DFT (PBEsol) predicts that Mg2Cd3ZnS6 (C222) has a bulk modulus B0 of 62 GPa.
r2SCAN meta-GGA predicts that LaInF6 (R-3, rhombohedral) has a cell volume per atom of 21 Å^3/atom.
r2SCAN meta-GGA gives ordered RuGa0.5Al0.5 (Fm-3m, cubic) an e-ph coupling constant of 0.397 and an electron mean free path λ (300 K) of 6.982 nm.
r2SCAN+SOC predicts that Ag2HgSiSe3Te (Cm) (+0.75% biaxial strain in the (001) plane) has a calculated Eg of 0.2 eV.
evGW@r2SCAN predicts that GaAl2P2As (P3m1) (at 1 GPa) has a calculated minimum direct band gap of 2.978 eV.
HSE12 gives LiAgZnIn (F-43m) a lowest optical-branch frequency at the BZ center (negative for an imaginary mode) of 103.8 cm-1.
PET-OMat-S (machine-learned potential) gives CsAg2RhF6 (R-3) (+0.8% uniaxial strain along [11-20]) an E(ε) − E(0) of 0.109 meV per atom and an applied uniaxial stress (σ > 0 for tension) of 0.241 GPa.
r2SCAN+D3(BJ) gives LaH2I (P-3m1, trigonal) a cell volume per atom of 21 Å^3/atom.
N12 gives PtCo4Pd (P2/m, monoclinic) a magnetic moment of 1.2 μ_B/atom.
PET-OMAD-S (machine-learned potential) predicts that MoGaSb (I4mm, tetragonal) has a cell volume per atom of 17 Å^3/atom.
DFT (PBEsol) predicts that Zr2CN4 (P-3m1, trigonal) (remark: without LO-TO splitting) has an ω_max(Γ) of 2115 cm-1.
r2SCAN meta-GGA predicts that FrCsBr2Cl2 (P-1) has an average ε∞ of 3.056 and a direction-averaged n(0) of 1.748.